Computed values

Crystal; Space group; Case; Method; Remark; Result
wurtzite AlN; -; carbon incorporated on the nitrogen sublattice, net spin 1 μB at charge +4 and 0 μB at charge +3; r²SCAN; "it has rearranged away from the named sites; one charge is never the lowest (negative U); the spin is unsure; a lower electronic state was found; an unsure charge correction; one charge would lose its carrier to a band; such energies were too low in their lab check"; "classical (Franck-Condon) emission energy for radiative electron capture at charge +4 3.82 eV; vertical photoionization energy for hole emission from charge state +4 1.08 eV"
o-HfO2; Pca21; titanium incorporated on the hafnium sublattice, net spin 2 μB at charge +2 and 1 μB at charge +1; HISS; "the same atoms are lower as another defect; such values missed their lab check"; "classical (Franck-Condon) emission energy for radiative electron capture at charge +2 4.56 eV; vertical photoionization energy for hole emission from charge state +2 2.40 eV"
alpha-Al2O3; R-3c; osmium incorporated on the aluminum sublattice, net spin 2 μB at charge +1 and 1 μB at charge 0; HISS; such values missed their lab check; "classical (Franck-Condon) emission energy for radiative electron capture at charge +1 4.27 eV; vertical excitation energy from the defect level to the CBM, initial charge state 0 6.48 eV; Eem^vert (h⁺ capture, initial q = 0) 2.96 eV; vertical photoionization energy for hole emission from charge state +1 5.18 eV"
wurtzite GaN; -; gallium vacancy next to boron incorporated on the gallium sublattice, net spin 1 μB at charge +2 and 0 μB at charge +1, in a metastable form at charge +1; HSE06; "the same atoms are lower as another defect; the spin is unsure; may be a broken-symmetry spin state; such energies were too low in their lab check"; "classical (Franck-Condon) emission energy for radiative electron capture at charge +2 2.04 eV; vertical photoionization energy for hole emission from charge state +2 1.17 eV"
monoclinic InGaZnO4; P2/m; oxygen–gallium divacancy, with its cations ordered, on the O site with 2 Ga + 2 Zn neighbours at a mean 1.99 Å, net spin 2 μB at charge +1 and 1 μB at charge 0; DD-r2SCAN; "one charge is never the lowest (negative U); such values missed their lab check"; "classical (Franck-Condon) emission energy for radiative electron capture at charge +1 1.21 eV; vertical excitation energy from the defect level to the CBM, initial charge state 0 3.63 eV; Eem^vert (h⁺ capture, initial q = 0) 0.45 eV; vertical photoionization energy for hole emission from charge state +1 2.87 eV"
c-Si; -; divacancy (V2), net spin 0 μB at charge 0 and 1 μB at charge -1; HSE06; "may be a broken-symmetry spin state; the spin is unsure; such energies were too low in their lab check"; "classical (Franck-Condon) emission energy for radiative electron capture at charge 0 0.15 eV; vertical excitation energy from the defect level to the CBM, initial charge state -1 0.57 eV; Eem^vert (h⁺ capture, initial q = -1) 0.56 eV; vertical photoionization energy for hole emission from charge state 0 0.99 eV"
B3 AlAs; -; cobalt incorporated on the aluminum sublattice, net spin 2 μB at charge 0 and 3 μB at charge -1; HSE06; such energies were too low in their lab check; "classical (Franck-Condon) emission energy for radiative electron capture at charge 0 1.72 eV; vertical photoionization energy for hole emission from charge state 0 0.37 eV"
rock-salt MgO; -; phosphorus incorporated on the oxygen sublattice, net spin 1 μB at charge +2 and 2 μB at charge +1; HSE06; "one charge is never the lowest (negative U); a lower electronic state was found; such energies were too low in their lab check"; "classical (Franck-Condon) emission energy for radiative electron capture at charge +2 1.47 eV; vertical photoionization energy for hole emission from charge state +2 5.07 eV"
baddeleyite (ZrO2); -; osmium incorporated on the zirconium sublattice, net spin 1 μB at charge +3 and 2 μB at charge +2; r²SCAN; such energies were too low in their lab check; classical (Franck-Condon) emission energy for radiative electron capture at charge +3 3.18 eV
beta-Si3N4; -; interstitial hydrogen next to carbon incorporated on the silicon sublattice, net spin 1 μB at charge 0 and 0 μB at charge -1, in a metastable form at charge -1; r²SCAN; "one charge is never the lowest (negative U); it has rearranged away from the named sites; such energies were too low in their lab check"; "classical (Franck-Condon) emission energy for radiative electron capture at charge 0 0.49 eV; vertical excitation energy from the defect level to the CBM, initial charge state -1 3.79 eV; Eem^vert (h⁺ capture, initial q = -1) 1.19 eV; vertical photoionization energy for hole emission from charge state 0 4.50 eV"
alpha-quartz SiO2; P3221; Pd on Si's site, net spin 2 μB at charge 0 and 1 μB at charge -1, in a metastable form at charge 0; DD-r2SCAN; "a lower state was found; such values missed their lab check"; "classical (Franck-Condon) emission energy for radiative electron capture at charge 0 5.43 eV; vertical excitation energy from the defect level to the CBM, initial charge state -1 7.66 eV; Eem^vert (h⁺ capture, initial q = -1) 2.92 eV; vertical photoionization energy for hole emission from charge state 0 5.15 eV"
4H-SiC; P63mc; silicon vacancy next to fluorine incorporated on the carbon sublattice, on the hexagonal site of Si and the quasi-cubic site of C, net spin 2 μB at charge +1 and 1 μB at charge 0, in a metastable form at charge 0; HISS; such values missed their lab check; "classical (Franck-Condon) emission energy for radiative electron capture at charge +1 1.15 eV; vertical excitation energy from the defect level to the CBM, initial charge state 0 2.01 eV; Eem^vert (h⁺ capture, initial q = 0) 1.67 eV; vertical photoionization energy for hole emission from charge state +1 2.53 eV"